DFT results

r2SCAN+rVV10 run on Tl2GdP2S7 (space group C2/m) finished: formation energy = -0.9 eV/atom
DFT-r2SCAN run on CuNNi3 (space group Pm-3m, cubic) finished: formation energy = 0.0 eV/atom
DFT-r2SCAN run on Cu5Pt3 (space group C2/m, monoclinic) finished: formation energy = -0.2 eV/atom
r2SCAN+rVV10 run on BaPS4Tl (space group P2_1/m, monoclinic) finished: formation energy = -1.1 eV/atom
DFT-r2SCAN run on Cu2PtSn (space group Pmmn, orthorhombic) finished: formation energy = -0.2 eV/atom
r2SCAN+U+rVV10 run on Cl6Co2Zn (space group C2/c, monoclinic) finished: formation energy = -1.1 eV/atom
DFT-r2SCAN run on TaNb2B6 (space group P6/mmm) finished: formation energy = -0.7 eV/atom
DFT-r2SCAN run on GaLaY (space group P4/nmm, tetragonal) finished: formation energy = -0.5 eV/atom
r2SCAN+U run on FeMg14MnO16 (space group Pmmm, orthorhombic) finished: formation energy = -2.9 eV/atom
DFT-r2SCAN run on Ba6PtAu2In (space group R3) finished: formation energy = -0.6 eV/atom
DFT-r2SCAN run on Ag5Al7Ca (space group Imm2, orthorhombic) finished: formation energy = -0.1 eV/atom
r2SCAN+rVV10 run on La3Sc2Se7 (space group C2/m, monoclinic) finished: formation energy = -2.2 eV/atom
r2SCAN+rVV10 run on Cl5Cs2IrO (space group Cmcm, orthorhombic) finished: formation energy = -1.5 eV/atom
DFT-r2SCAN run on AgScSnZn (space group Pmmm, orthorhombic) finished: formation energy = -0.3 eV/atom
DFT-r2SCAN run on Na3O8PtY3 (space group R-3m, rhombohedral) finished: formation energy = -2.6 eV/atom
DFT-r2SCAN run on CaMgNi4 (space group F-43m, cubic) finished: formation energy = -0.1 eV/atom